Simulation summary

Calculations on the gas-phase dissociative electron attachment e⁻ + GeH2(OMe)2 → GeH2(OMe) + OCH3⁻ with ωB97M-V//ωB97X-D3(BJ) (remark: not checked against measurements) yield a thermodynamic threshold energy at 0 K of 2.35 eV.
With ωB97M-V//r2SCAN+rVV10, we obtain for tricarbonyl(2,3-dimethylbutadiene)ruthenium adsorbed on a full inhibitor layer of acetic acid (bound by AcOH + OH* → C2H3O2* + H2O; 3.4 per nm²), less one molecule per cell, on amorphous SiO₂ with 4.1×10¹⁴ OH/cm² (surface cell area 1.45 nm²) (remark: not checked against measurements; one patch of a glass that a learned potential made; the slab has a lower form) an adsorption energy of the intact molecule, negative when bound of -0.78 eV.
With r2SCAN+rVV10, we obtain for a single Al adatom on Al(111) with In in a quarter of its top layer (remark: this method missed its lab check on metal adatoms; the added element's arrangement is assumed) an adatom adsorption energy, E_ads = E(slab+atom) − E(slab) − E(atom) of -2.995 eV.
Calculations on an O vacancy (charge +1; the missing O was bonded to 2 Ga and 1 Zn; nearest metals Ga at 1.7 Å, Ga at 2.5 Å, Zn at 2.8 Å, Ga at 3.4 Å and Ga at 3.6 Å) in amorphous Ga-Zn oxide (Ga:Zn = 5:1) with r²SCAN (remark: not checked against measurements; a learned potential made the glass; it may ionize in a larger cell; this form is never the stable one in HSE06) yield a root-mean-square width of the entire electron spin resonance spectrum arising from indium, gallium and hydrogen hyperfine interactions of 71.9 mT, a residual In, Ga and H hyperfine-induced ESR width without the dominant nucleus (SD of the full spectrum about its centre) of 31.1 mT and a spin participation number divided by the number of atoms in the cell (N ≈ 170) of 0.064.